DFT results

According to DFT (r2SCAN), (110) cleavage of BZO (Pm-3m, No. 221) (cubic perovskite structure, a cut that shares one atomic plane's atoms between the two sides, with O outermost on both sides) has a longitudinal elastic stiffness along the plane's normal of 294 GPa.